{"formula": "am-InGaZnO4", "case": "In atom (bonded to 5 O; 3.78 Å from the defect) at an O vacancy holding one H (charge +1; as H on metal; the missing O was bonded to 2 In and 1 Ga; nearest metals Ga at 1.9 Å, In at 2.1 Å, In at 2.7 Å, In at 3.5 Å and In at 3.6 Å)", "xc": "HSE06 on r2SCAN geometries", "remark": "such values missed their lab check, which had only other elements; a learned potential made the glass; the sign means little, as η is near 1", "¹¹⁵In quadrupole coupling C_Q (eQV_zz/h) [MHz]": -91}
{"formula": "amorphous In-Ga-Zn-O (In:Ga:Zn = 2:1:1)", "case": "In atom (with a share of the trapped electrons; neighbours O at 2.12, 2.19, 2.26 and 2.32 Å; nearest metal Ga at 2.67 Å; 1.79 Å from the defect) at an O vacancy (charge 0; the missing O was bonded to 3 In and 1 Ga; nearest metals In at 1.8 Å, Ga at 1.9 Å, In at 2.6 Å, In at 3.4 Å and In at 3.6 Å)", "xc": "r2SCAN meta-GGA", "remark": "such values missed their lab check, which had only other elements; a learned potential made the glass", "¹¹⁵In quadrupole coupling C_Q (eQV_zz/h) [MHz]": 313, "EFG tensor asymmetry": 0.68}
{"formula": "am-In2O3", "case": "In atom (bonded to 5 O at 2.10 to 2.20 Å), defect-free, quenched sample 2", "xc": "HSE06 on r2SCAN geometries", "remark": "such values missed their lab check, which had only other elements; a learned potential made the glass; the sign means little, as η is near 1", "¹¹⁵In quadrupole coupling C_Q (eQV_zz/h) [MHz]": 205}
{"formula": "amorphous InGaO_x (In/Ga = 3/1)", "case": "In atom (bonded to 6 O at 2.10 to 2.25 Å), defect-free, quenched sample 3", "xc": "r2SCAN with semicore states", "remark": "such values missed their lab check, which had only other elements; a learned potential made the glass", "¹¹⁵In quadrupole coupling C_Q (eQV_zz/h) [MHz]": 149}
{"formula": "amorphous In-Ga-Zn-O (In:Ga:Zn = 10:1:1)", "case": "In atom (bonded to 6 O; 3.61 Å from the defect) at interstitial H (charge -1; as H on metal; nearest metals In at 1.9 Å, In at 2.2 Å, In at 2.6 Å, In at 3.2 Å and In at 3.3 Å)", "xc": "HSE06 on r2SCAN geometries", "remark": "such values missed their lab check, which had only other elements; a learned potential made the glass; usually not the lowest form at this charge", "¹¹⁵In quadrupole coupling C_Q (eQV_zz/h) [MHz]": 189}
{"formula": "amorphous In-Ga-Zn-O (In:Ga:Zn = 4:1:1)", "case": "In atom (bonded to 5 O; 3.90 Å from the defect) at interstitial H (charge -1; as a hydroxyl; nearest metals In at 2.3 Å, Zn at 2.4 Å, In at 2.6 Å, In at 2.7 Å and In at 3.4 Å)", "xc": "HSE06 on r2SCAN geometries", "remark": "such values missed their lab check, which had only other elements; a learned potential made the glass; it may ionize in a larger cell; metals trap two of the electrons, and in HSE06 such forms are almost never as stable as charge +1; includes a lasting rearrangement of the glass", "¹¹⁵In quadrupole coupling C_Q (eQV_zz/h) [MHz]": -217}
{"formula": "amorphous InZnO_x (In/Zn = 1/3)", "case": "In atom (bonded to 6 O; 3.69 Å from the defect) at an O vacancy holding one H (charge +1; as H on metal; the missing O was bonded to 2 In and 2 Zn; nearest metals Zn at 1.8 Å, Zn at 2.3 Å, In at 2.5 Å, In at 2.6 Å and Zn at 2.8 Å)", "xc": "LAK on r2SCAN geometries", "remark": "such values missed their lab check, which had only other elements; a learned potential made the glass", "¹¹⁵In quadrupole coupling C_Q (eQV_zz/h) [MHz]": -154}
{"formula": "amorphous In-Ga-Zn oxide (In:Ga:Zn = 3:1:1)", "case": "In atom (bonded to 5 O and 1 H; to 5 O without the defect; 1.79 Å from the defect) at interstitial H (charge -1; as H on metal; nearest metals Ga at 1.7 Å, In at 1.8 Å, Zn at 2.7 Å, In at 3.2 Å and In at 3.3 Å)", "xc": "r2SCAN meta-GGA", "remark": "such values missed their lab check, which had only other elements; a learned potential made the glass; usually not the lowest form at this charge", "¹¹⁵In quadrupole coupling C_Q (eQV_zz/h) [MHz]": -266, "EFG tensor asymmetry": 0.81}